Formula; Space group; Case; Method; Surface energy [J/m2]
boron monoselenide (BSe); R3m; (11-20) surface; r²SCAN+rVV10; 1.22